First-principles data

Crystal  System  Functional  Remark  Relative energy of the parent bulk polymorph, referenced to bulk monoclinic P21/c [meV per cation]
free-standing (001) slab of tetragonal (P42/nmc) HfO$_{2}$ with 6 cation layers  reference cell for hkl: 3.6 × 3.6 × 5.2 Å, adsorbate loading per face: 1 NH$_{3}$ per 25 Å²  r²SCAN on r²SCAN+rVV10 geometries  not checked against measurements  147.5
free-standing Hf$_{0.5}$Zr$_{0.5}$O$_{2}$ slab (parent phase: polar orthorhombic Pca21, orientation: (001), cation layers: 4)  c is the polar axis, cation planes alternate between Hf and Zr, top and bottom surfaces each have 2 O replaced by 2 × 2 F per cell (26 Å²), face names follow the as-cut polarization  r²SCAN on r²SCAN+rVV10 geometries  not checked against measurements  55.3